First-principles data

Ca2CrMoO8 (calcium chromium molybdenum oxide) (space group I-4m2, no. 119) by vdW-DF2 -> electron effective mass m* 1.80 m₀